DFT results

compound  system  method  remark  result
m-phase HfO<sub>2</sub>(001) on an amorphous SiO<sub>2</sub> layer  Hf atom (bonded to 6 O at 1.93 to 2.23 Å and 1 H at 2.10 Å; bonded to the added H; 1.3 Å into the monoclinic HfO2 from the interface) at interstitial H (charge -1; 0.5 Å into the amorphous SiO2 from the interface) in a stack  HSE06 ΔSCF  atoms' shifts narrowly missed their lab check; one small model of the interface; the frozen core made Hf's shifts 21% too large in test molecules  E<sub>B</sub>(Hf 4f) − mean E<sub>B</sub>(Hf 4f, interior of defect-free monoclinic HfO<sub>2</sub>) -0.48 eV
monoclinic HfO<sub>2</sub>  barium substituting for hafnium next to an oxygen vacancy (BaHf–VO), charge -2, on the O site with 3 Hf at 2.04 to 2.14 Å, atom: Hf with 6 O at 2.10 to 2.32 Å, 2.0 Å from the defect  r2SCAN ΔSCF  such values missed their lab check, which had only other elements; the frozen core may make Hf's shifts 10 to 20% too large  Hf 4f core-electron binding energy shift (ΔCEBE) relative to the pristine lattice -1.18 eV; initial-state contribution to the Hf 4f core-level shift relative to the perfect crystal -0.61 eV; screening contribution to the Hf 4f binding-energy shift with respect to the pristine crystal -0.57 eV
HfO2/nitrided SiO2 on Si(001)  Hf atom (bonded to 6 O at 1.93 to 2.24 Å; 1.3 Å into the amorphous HfO2 from the SiO2/HfO2 interface nearest the channel's lower face) in a stack  PBEsol ΔSCF on HSE06 geometries  atoms' shifts narrowly missed their lab check; one small model of the interface; a final state kept from drawing electrons into an empty level; the frozen core made Hf's shifts 21% too large in test molecules  Hf 4f core-level shift with respect to the mean binding energy in the a-HfO<sub>2</sub> interior 0.07 eV; initial-state contribution to the Hf 4f core-level shift relative to the mean line inside the amorphous HfO<sub>2</sub> -0.08 eV; core-hole screening contribution to the Hf 4f shift with respect to the average line in the interior of the amorphous HfO<sub>2</sub> 0.15 eV